First-principles data

r2SCAN+rVV10 gives an isolated Ti adatom on Cu(100) (remark: this method missed its lab check on barriers) a hopping diffusion barrier E_hop along the lowest-barrier direction of 0.381 eV and an E_exch, barrier for swapping with a top-layer atom of 0.888 eV.